Simulation summary

rutile (TiO$_{2}$), titanium-site rhodium, charge +1, spin 1, about Cs symmetry, nucleus: Ti with 6 O at 1.92 to 2.04 Å, 2.99 Å from the atom with the most spin, mean of 2 alike by PBEsol on HSE06 geometries (remark: not checked against measurements) => nuclear quadrupole coupling constant C$_{Q}$ of ⁴⁷Ti -19.8 MHz